Computed values

BiSc₁₆In₁₅S₄₈ (P1) by HSE06+D3 => net spin moment 0.0 μB/atom
Al15Ge16VO48 (P312) by DFT (r2SCAN) (remark: the magnetic order is undecided) => net spin moment 0.0 μB/atom
PdAl₄Si (R-3m) by DFT (r2SCAN) => net spin moment 0.0 μB/atom
Ba₂CrSbO₆ (P6₃/mmc) by DFT (r2SCAN) => net spin moment 0.0 μB/atom
Ca₃Ag₈ (Im-3m) by DFT (r2SCAN) => net spin moment 0.0 μB/atom
In2AlSb3 (I-4m2) by DFT (r2SCAN) => net spin moment 0.0 μB/atom
Tb₂In₃Pb₃ (P4mm) by r2SCAN+rVV10 (remark: 4f moments left out) => net spin moment 0.0 μB/atom
Ba₃(AsO₄)₂ (R-3m) by r2SCAN+rVV10 => net spin moment 0.0 μB/atom
CeHf₃O₈ (P1) by DFT (r2SCAN) => net spin moment 0.0 μB/atom
Ba2ZnGe2OS6 (P-421m) by r2SCAN+rVV10 => net spin moment 0.0 μB/atom
TiTaRe₂ (Fm-3m) by r2SCAN+rVV10 => net spin moment 0.0 μB/atom
Y₄Te₃Se₄ (C2/m) by r2SCAN+rVV10 => net spin moment 0.0 μB/atom
Ba₄ThO₆ (R-3c) by DFT (r2SCAN) => net spin moment 0.0 μB/atom
CaZrBi (I4/mmm) by r2SCAN+rVV10 => net spin moment 0.0 μB/atom
LiLa2CuW4O16 (P1) by hybrid DFT (HSE06) => net spin moment 0.0 μB/atom
Hg₂ZnTe₃ (Cc) by DFT (r2SCAN) => net spin moment 0.0 μB/atom
Mg14AlBi (P-6m2) by DFT (r2SCAN) => net spin moment 0.0 μB/atom
Na₃GdI₃Br₃ (Cm) by r2SCAN+rVV10 (remark: the magnetic order is undecided) => net spin moment 0.7 μB/atom
NaMgAs (P4/nmm) by r2SCAN+rVV10 => net spin moment 0.0 μB/atom
Zr₄CoCu (P4/mcc) by DFT-LDA => net spin moment 0.0 μB/atom
Y12Si5S28 (P1) by r2SCAN+rVV10 => net spin moment 0.0 μB/atom
NaNiAsO₄ (R-3) by DFT (r2SCAN) => net spin moment 0.0 μB/atom
Sn₇Ge₁₆MoO₄₈ (P1) by DFT (r2SCAN) (remark: the magnetic order is undecided) => net spin moment 0.0 μB/atom
Y2Zn7Al (P-4m2) by DFT (r2SCAN) => net spin moment 0.0 μB/atom